[DFT (r2SCAN)] ZrPd9Sn2 (P4/mmm): plasma frequency = 2.93 eV, rms Fermi velocity = 5.09 ×10⁵ m/s, resistivity times mean free path = 30.2 ×10⁻¹⁶ Ω m², lowest plasma frequency = 2.67 eV, highest plasma frequency = 3.05 eV, resistivity times mean free path along best axis = 28.2 ×10⁻¹⁶ Ω m²
[DFT (r2SCAN)] Co13Pt3 (P-6m2): plasma frequency = 5.34 eV, rms Fermi velocity = 3.95 ×10⁵ m/s, resistivity times mean free path = 10.4 ×10⁻¹⁶ Ω m², lowest plasma frequency = 5.27 eV, highest plasma frequency = 5.47 eV, resistivity times mean free path along best axis = 10.2 ×10⁻¹⁶ Ω m²
[DFT (r2SCAN)] YCu10Zn2 (Fmmm, No. 69): plasma frequency = 5.34 eV, rms Fermi velocity = 6.50 ×10⁵ m/s, resistivity times mean free path = 12.0 ×10⁻¹⁶ Ω m², lowest plasma frequency = 4.51 eV, highest plasma frequency = 5.88 eV, resistivity times mean free path along best axis = 10.2 ×10⁻¹⁶ Ω m²
[DFT (r2SCAN)] GdNi2SiH (Cmcm, No. 63): plasma frequency = 3.45 eV, rms Fermi velocity = 4.29 ×10⁵ m/s, resistivity times mean free path = 18.5 ×10⁻¹⁶ Ω m², lowest plasma frequency = 2.46 eV, highest plasma frequency = 4.08 eV, resistivity times mean free path along best axis = 14.4 ×10⁻¹⁶ Ω m²
[DFT (r2SCAN)] CaNi4Ga6 (P-6m2): plasma frequency = 5.01 eV, rms Fermi velocity = 6.45 ×10⁵ m/s, resistivity times mean free path = 13.8 ×10⁻¹⁶ Ω m², lowest plasma frequency = 3.59 eV, highest plasma frequency = 7.03 eV, resistivity times mean free path along best axis = 7.46 ×10⁻¹⁶ Ω m²
[DFT (r2SCAN)] Ag2ZrAl (Fm-3m, No. 225): plasma frequency = 5.06 eV, rms Fermi velocity = 7.25 ×10⁵ m/s, resistivity times mean free path = 13.9 ×10⁻¹⁶ Ω m²
[DFT (r2SCAN)] CaLaIrGa (Amm2, No. 38): plasma frequency = 3.15 eV, rms Fermi velocity = 3.97 ×10⁵ m/s, resistivity times mean free path = 20.9 ×10⁻¹⁶ Ω m², lowest plasma frequency = 2.98 eV, highest plasma frequency = 3.34 eV, resistivity times mean free path along best axis = 19.1 ×10⁻¹⁶ Ω m²
[DFT (r2SCAN)] CoRh2InB (P4/mmm, No. 123): plasma frequency = 2.70 eV, rms Fermi velocity = 3.11 ×10⁵ m/s, resistivity times mean free path = 22.9 ×10⁻¹⁶ Ω m², lowest plasma frequency = 2.16 eV, highest plasma frequency = 3.54 eV, resistivity times mean free path along best axis = 14.1 ×10⁻¹⁶ Ω m²
[DFT (r2SCAN)] GeV4Se4S4 (F-43m, No. 216): plasma frequency = 1.77 eV, rms Fermi velocity = 2.61 ×10⁵ m/s, resistivity times mean free path = 55.0 ×10⁻¹⁶ Ω m², spin polarisation of current = -47 %
[r2SCAN+rVV10] Cu3TeS (P21/m, No. 11): plasma frequency = 2.77 eV, rms Fermi velocity = 3.09 ×10⁵ m/s, resistivity times mean free path = 21.5 ×10⁻¹⁶ Ω m², lowest plasma frequency = 1.84 eV, highest plasma frequency = 3.91 eV, resistivity times mean free path along best axis = 11.6 ×10⁻¹⁶ Ω m²
[DFT (r2SCAN)] TiCu8Zn2 (C2/m, No. 12): plasma frequency = 3.95 eV, rms Fermi velocity = 4.28 ×10⁵ m/s, resistivity times mean free path = 14.9 ×10⁻¹⁶ Ω m², lowest plasma frequency = 3.40 eV, highest plasma frequency = 4.29 eV, resistivity times mean free path along best axis = 13.1 ×10⁻¹⁶ Ω m²
[DFT (r2SCAN)] Y4TiCo5 (P4/mmm, No. 123): plasma frequency = 4.08 eV, rms Fermi velocity = 4.94 ×10⁵ m/s, resistivity times mean free path = 15.3 ×10⁻¹⁶ Ω m², lowest plasma frequency = 3.41 eV, highest plasma frequency = 4.38 eV, resistivity times mean free path along best axis = 13.4 ×10⁻¹⁶ Ω m²
[DFT (r2SCAN)] MoNi14Ga (P4/mmm, No. 123): plasma frequency = 2.88 eV, rms Fermi velocity = 1.85 ×10⁵ m/s, resistivity times mean free path = 14.4 ×10⁻¹⁶ Ω m², lowest plasma frequency = 2.26 eV, highest plasma frequency = 3.15 eV, resistivity times mean free path along best axis = 12.9 ×10⁻¹⁶ Ω m²
[DFT (r2SCAN)] Ti4Ru3Al (Pmmm): plasma frequency = 2.90 eV, rms Fermi velocity = 3.45 ×10⁵ m/s, resistivity times mean free path = 22.0 ×10⁻¹⁶ Ω m², lowest plasma frequency = 2.35 eV, highest plasma frequency = 3.24 eV, resistivity times mean free path along best axis = 18.1 ×10⁻¹⁶ Ω m²
[DFT (r2SCAN)] YbOs2Si2 (I4/mmm, No. 139): plasma frequency = 3.10 eV, rms Fermi velocity = 2.35 ×10⁵ m/s, resistivity times mean free path = 14.7 ×10⁻¹⁶ Ω m², lowest plasma frequency = 2.14 eV, highest plasma frequency = 3.49 eV, resistivity times mean free path along best axis = 12.3 ×10⁻¹⁶ Ω m²
[DFT (r2SCAN)] ZrNbZn4 (F-43m, No. 216): plasma frequency = 2.52 eV, rms Fermi velocity = 2.72 ×10⁵ m/s, resistivity times mean free path = 23.2 ×10⁻¹⁶ Ω m²
[DFT (r2SCAN)] Zr9Cu2P4 (P4/mbm): plasma frequency = 2.24 eV, rms Fermi velocity = 2.05 ×10⁵ m/s, resistivity times mean free path = 21.8 ×10⁻¹⁶ Ω m², lowest plasma frequency = 1.84 eV, highest plasma frequency = 2.89 eV, resistivity times mean free path along best axis = 14.1 ×10⁻¹⁶ Ω m²
[r2SCAN+rVV10] In3Te4 (C2/m, No. 12): plasma frequency = 2.61 eV, rms Fermi velocity = 6.17 ×10⁵ m/s, resistivity times mean free path = 47.0 ×10⁻¹⁶ Ω m², lowest plasma frequency = 1.53 eV, highest plasma frequency = 3.23 eV, resistivity times mean free path along best axis = 30.9 ×10⁻¹⁶ Ω m²
[DFT (r2SCAN)] MgCuSi2P4 (I-4): plasma frequency = 2.32 eV, rms Fermi velocity = 2.52 ×10⁵ m/s, resistivity times mean free path = 25.1 ×10⁻¹⁶ Ω m², spin polarisation of current = -7 %
[DFT (r2SCAN)] Rh2PdSb (I4/mmm): plasma frequency = 5.10 eV, rms Fermi velocity = 4.06 ×10⁵ m/s, resistivity times mean free path = 9.28 ×10⁻¹⁶ Ω m², lowest plasma frequency = 4.56 eV, highest plasma frequency = 6.04 eV, resistivity times mean free path along best axis = 7.18 ×10⁻¹⁶ Ω m²
[DFT (r2SCAN)] Sr2NiPdAl4 (Amm2, No. 38): plasma frequency = 3.93 eV, rms Fermi velocity = 5.40 ×10⁵ m/s, resistivity times mean free path = 18.6 ×10⁻¹⁶ Ω m², lowest plasma frequency = 3.30 eV, highest plasma frequency = 4.37 eV, resistivity times mean free path along best axis = 15.9 ×10⁻¹⁶ Ω m²
[DFT (r2SCAN)] Y2MgRh4As3 (P-4m2): plasma frequency = 3.12 eV, rms Fermi velocity = 4.19 ×10⁵ m/s, resistivity times mean free path = 22.0 ×10⁻¹⁶ Ω m², lowest plasma frequency = 2.88 eV, highest plasma frequency = 3.23 eV, resistivity times mean free path along best axis = 20.8 ×10⁻¹⁶ Ω m²
[DFT (r2SCAN)] TbCoGa (Pnma, No. 62): plasma frequency = 1.89 eV, rms Fermi velocity = 2.25 ×10⁵ m/s, resistivity times mean free path = 33.5 ×10⁻¹⁶ Ω m², lowest plasma frequency = 1.34 eV, highest plasma frequency = 2.19 eV, resistivity times mean free path along best axis = 26.1 ×10⁻¹⁶ Ω m²
[DFT (r2SCAN)] Ag2Au3Zn6 (Cmmm, No. 65): plasma frequency = 6.75 eV, rms Fermi velocity = 10.8 ×10⁵ m/s, resistivity times mean free path = 12.4 ×10⁻¹⁶ Ω m², lowest plasma frequency = 6.36 eV, highest plasma frequency = 6.99 eV, resistivity times mean free path along best axis = 12.2 ×10⁻¹⁶ Ω m²